Simulation summary

Calculations on LaAu2Si2 [I4/mmm] (r2SCAN structure) with PBEsol yield a product ρλ of resistivity and mean free path (constant mean free path, along a) of 17.8 ×10⁻¹⁶ Ω m², a product ρλ of resistivity and mean free path (constant mean free path, along c) of 15.6 ×10⁻¹⁶ Ω m² and a product ρλ of resistivity and mean free path (constant mean free path, from the conductivity's mean over directions) of 17.0 ×10⁻¹⁶ Ω m². Calculations on Zr3Ga5 [Cmcm] (r2SCAN structure, axes b < a < c) with r2SCAN+SOC yield a product ρλ of resistivity and mean free path (constant mean free path, along a) of 25.0 ×10⁻¹⁶ Ω m², a product ρλ of resistivity and mean free path (constant mean free path, along b) of 24.8 ×10⁻¹⁶ Ω m², a product ρλ of resistivity and mean free path (constant mean free path, along c) of 20.3 ×10⁻¹⁶ Ω m² and a product ρλ of resistivity and mean free path (constant mean free path, from the conductivity's mean over directions) of 23.2 ×10⁻¹⁶ Ω m². With LAK, we obtain for Nb5GaSn2 [I4/mcm] (r2SCAN structure) a product ρλ of resistivity and mean free path (constant mean free path, along a) of 27.7 ×10⁻¹⁶ Ω m², a product ρλ of resistivity and mean free path (constant mean free path, along c) of 15.6 ×10⁻¹⁶ Ω m² and a product ρλ of resistivity and mean free path (constant mean free path, from the conductivity's mean over directions) of 22.0 ×10⁻¹⁶ Ω m². Calculations on HfPtAl [P-62c] (r2SCAN structure) with LAK yield a product ρλ of resistivity and mean free path (constant mean free path, along a) of 45.3 ×10⁻¹⁶ Ω m², a product ρλ of resistivity and mean free path (constant mean free path, along c) of 16.3 ×10⁻¹⁶ Ω m² and a product ρλ of resistivity and mean free path (constant mean free path, from the conductivity's mean over directions) of 28.5 ×10⁻¹⁶ Ω m². With RPBE, we obtain for B2 PdBe [Pm-3m] (remark: not checked against measurements; the lattice has imaginary phonons at 295 K in one or more functionals) a product ρλ of resistivity and mean free path (constant mean free path) of 8.04 ×10⁻¹⁶ Ω m². Calculations on AgCd [Pm-3m] with r2SCAN (VASP) (remark: not checked against measurements; the lattice has imaginary phonons at 295 K in one or more functionals) yield a product ρλ of resistivity and mean free path (constant mean free path) of 9.08 ×10⁻¹⁶ Ω m². Calculations on LuCuAs2 [P4/nmm] (r2SCAN structure) with LAK yield a product ρλ of resistivity and mean free path (constant mean free path, along a) of 13.7 ×10⁻¹⁶ Ω m², a product ρλ of resistivity and mean free path (constant mean free path, along c) of 261 ×10⁻¹⁶ Ω m² and a product ρλ of resistivity and mean free path (constant mean free path, from the conductivity's mean over directions) of 20.0 ×10⁻¹⁶ Ω m². Calculations on KNb4O6 [P4/mmm] (r2SCAN structure) with HSE06 yield a product ρλ of resistivity and mean free path (constant mean free path, along a) of 24.3 ×10⁻¹⁶ Ω m², a product ρλ of resistivity and mean free path (constant mean free path, along c) of 21.2 ×10⁻¹⁶ Ω m² and a product ρλ of resistivity and mean free path (constant mean free path, from the conductivity's mean over directions) of 23.2 ×10⁻¹⁶ Ω m². Calculations on BaCuAs [P6_3/mmc] (r2SCAN structure) with r2SCAN+SOC (remark: without dispersion, so weakly bound layers or chains may lie too far apart; its Fermi surface is small, so slight doping could change this greatly; it has a gap, or nearly one, in some functional, so may be no metal) yield a product ρλ of resistivity and mean free path (constant mean free path, along a) of 213 ×10⁻¹⁶ Ω m², a product ρλ of resistivity and mean free path (constant mean free path, along c) of 437 ×10⁻¹⁶ Ω m² and a product ρλ of resistivity and mean free path (constant mean free path, from the conductivity's mean over directions) of 257 ×10⁻¹⁶ Ω m². Calculations on Pd5InAs [P4/mmm] (r2SCAN structure) with HSE06 yield a product ρλ of resistivity and mean free path (constant mean free path, along a) of 39.6 ×10⁻¹⁶ Ω m², a product ρλ of resistivity and mean free path (constant mean free path, along c) of 27.7 ×10⁻¹⁶ Ω m² and a product ρλ of resistivity and mean free path (constant mean free path, from the conductivity's mean over directions) of 34.6 ×10⁻¹⁶ Ω m². With HSE06, we obtain for VRh [P4/mmm] (r2SCAN structure) (remark: the lattice has imaginary phonons at 295 K in one or more functionals) a product ρλ of resistivity and mean free path (constant mean free path, along a) of 5.11 ×10⁻¹⁶ Ω m², a product ρλ of resistivity and mean free path (constant mean free path, along c) of 5.84 ×10⁻¹⁶ Ω m² and a product ρλ of resistivity and mean free path (constant mean free path, from the conductivity's mean over directions) of 5.33 ×10⁻¹⁶ Ω m². With HSE06, we obtain for Zr5Ir3 [P6_3/mcm] (r2SCAN structure) a product ρλ of resistivity and mean free path (constant mean free path, along a) of 27.2 ×10⁻¹⁶ Ω m², a product ρλ of resistivity and mean free path (constant mean free path, along c) of 12.0 ×10⁻¹⁶ Ω m² and a product ρλ of resistivity and mean free path (constant mean free path, from the conductivity's mean over directions) of 19.1 ×10⁻¹⁶ Ω m².